Calculated properties

Calculations on KCuAu2S2 (C2/m) with r2SCAN meta-GGA yield an average volume per atom of 26 A^3/atom.
With r2SCAN meta-GGA, we obtain for Zn2Al3Hf2N7 (R3m) a theoretical direct band gap of 3.20 eV.
Calculations on Heusler Li2CaSn with HSE06 hybrid DFT yield a theoretical direct band gap of 0.26 eV, a crystal density of 3.46 g cm⁻³ and a decomposition energy (negative if stable) of -55 meV per atom.
With DFT (PBE), we obtain for ErNiGa (Pnma) a crystal density of 9.26 g cm⁻³, a decomposition energy (negative if stable) of -37 meV per atom and a DOS at the Fermi level of 0.62 per eV per atom.
With r2SCAN meta-GGA, we obtain for Ba2BiO4 (Cmce) an average volume per atom of 18 A^3/atom.
With r²SCAN+U, we obtain for CoThI5Br (P21) an average volume per atom of 48 A^3/atom.
Calculations on YCuAs (Pnma) with r2SCAN meta-GGA yield a ΔHf of -0.9 eV atom⁻¹.
With r2SCAN meta-GGA, we obtain for BeCrF3 (Pm-3m) an average volume per atom of 9 A^3/atom.